Formula  Space group  Case  Functional  Remark  Result
B3 MgSe  -  shear strain of +3.6% between the [001] and [110] directions  r2SCAN meta-GGA  -  average nearest-neighbor distance 2.561 Å; shortest Se nearest-neighbour distance 2.561 Å; longest Se–neighbour distance in the first coordination sphere 2.584 Å
BaCu2BP  I4mm  on the lattice of BaIr2BP  r2SCAN meta-GGA  -  average nearest-neighbor distance 2.400 Å; average of the 4 shortest interatomic distances from the Cu site 2.228 Å
orthorhombic RbSc2Cl7  #65  (001) biaxial strain, ε_∥ = +3%, ε_⊥ = 0  r2SCAN meta-GGA  -  average nearest-neighbor distance 2.680 Å; shortest Rb nearest-neighbour distance 3.542 Å; longest Rb–neighbour distance in the first coordination sphere 3.542 Å
trigonal ZrNb2ReS8  #156  (0001) biaxial strain, ε_∥ = +1.6%, ε_⊥ = 0  rVV10  -  average nearest-neighbor distance 2.522 Å; shortest Re nearest-neighbour distance 2.461 Å; longest Re–neighbour distance in the first coordination sphere 2.463 Å
GaAl2Bi3  Pmn21  on the lattice of GaAl2Sb3  r2SCAN meta-GGA  -  average nearest-neighbor distance 2.665 Å; average of the 4 shortest interatomic distances from the Bi site 2.669 Å
rhombohedral CsInCl2  #166  in the CsInBr2 lattice  r2SCAN meta-GGA  -  average nearest-neighbor distance 3.438 Å; average of the 6 shortest interatomic distances from the Cl site 3.490 Å
C54 RuAl2  -  (001) biaxial strain, ε_∥ = -3%, ε_⊥ = 0  r2SCAN meta-GGA  -  average nearest-neighbor distance 2.552 Å; shortest Ru nearest-neighbour distance 2.552 Å; longest Ru–neighbour distance in the first coordination sphere 2.633 Å
trigonal Zr3S2Se4  #164  (0001) biaxial strain, ε_∥ = +2%, ε_⊥ = 0  r2SCAN+D3(BJ)  -  average nearest-neighbor distance 2.665 Å; shortest S nearest-neighbour distance 2.598 Å; longest S–neighbour distance in the first coordination sphere 2.598 Å
rhombohedral Ag3TiF7  #160  +2% strain along [11-20], no Poisson relaxation  r2SCAN meta-GGA  -  average nearest-neighbor distance 2.063 Å; shortest F nearest-neighbour distance 1.918 Å; longest F–neighbour distance in the first coordination sphere 1.982 Å
TiVGe2Si2  C2  on the lattice of TiNbGe2Si2  r2SCAN meta-GGA  -  average nearest-neighbor distance 2.588 Å; average of the 14 shortest interatomic distances from the V site 2.899 Å
LiO8  C2  -0.8% biaxial strain in the (001) plane  r2SCAN meta-GGA  doubtful  average nearest-neighbor distance 1.318 Å; shortest O nearest-neighbour distance 1.206 Å; longest O–neighbour distance in the first coordination sphere 1.232 Å
monoclinic Mg2Zn4TeSSe4  #12  in the Mg2Cd4TeSSe4 lattice  r2SCAN meta-GGA  -  average nearest-neighbor distance 2.642 Å; average of the 6 shortest interatomic distances from the Zn site 2.814 Å